According to LDA, the (010) facet of cobalt tungsten phosphide (CoWP) in #62 (5.6 Å film) has a calculated E_gap of 0.00 eV. At the GGA-PBEsol level, a substitutional carbon impurity at the germanium site (CGe) in GeTe in #8 (under -1.5% of biaxial strain in the (11-20) plane, 1 in 16) shows an energy of substitution of 4.09 eV. According to PBE+D3(BJ), lutetium chloride (LuCl3) in #12 has a ΔHf of -2.37 eV/atom. Experiment gives it a formation enthalpy of -226 kcal/mol (298 K, critical evaluation of experiments). According to LDA, a (001) slab of iron cobalt oxide (Fe2CoO3) (about 13 Å thick) has a density of states within about 0.2 eV of the Fermi energy of 0.852 states/eV per atom, a spin polarisation in the vicinity of the Fermi level of -60.54 % and a maximum spin magnetic moment on a single atom of 3.490 Bohr magnetons. At the LDA level, a neutral germanium monovacancy (VGe) in GeO4Si in #65 (under +1.6% of biaxial strain in the (001) plane ({001} on the underlying tetragonal axes), 24-atom cell) (remark: doubtful: the moment doesn't fit the electron count, so bands are partly filled on this k-mesh) shows a calculated largest energy gap near the Fermi level of 2.453 eV and a calculated energy of the lowest unoccupied state relative to the highest occupied state of 0.000 eV. At the LDA level, a substitutional antimony impurity at the indium site (SbIn) (6-fold site) in GaIn2S3Se in #156 (1 in 8) shows an energy of substitution of 1.33 eV. According to PET-MAD-S 1.6 (machine-learned potential), Janus SSeSn (remark: doubtful: it includes the strain energy of another functional's geometry) has a ΔHf of -0.44 eV/atom. At the LDA level, C2MoN4Ta4W in #8 shows a density of states within about 0.4 eV of the Fermi energy of 0.130 states/eV per atom.